First-principles data

compound  system  functional  remark  shortest bond length between an N atom of the adsorbate and an Hf atom of the surface [Å]  largest adsorption-induced change in Si-N bond length [Å]  largest adsorption-induced change in Si-H bond length [Å]
trisilylamine adsorbed on amorphous HfO2 with 6.7 F per nm²  molecularly adsorbed at 0.84 per nm²  r²SCAN+rVV10  one small patch, and a learned potential made the glass; the surface is metastable, as it has a lower form  2.54  0.061  -0.012